Calculated properties

At the DFT-r2SCAN level, orthorhombic Ca2 Ir1 Pt1 Zn1 (Imm2, #44) shows a Zn quadrupolar coupling constant C$_Q$ (absolute value) of 29.6 MHz and a max. NQR freq. (Zn) of 8.39 MHz.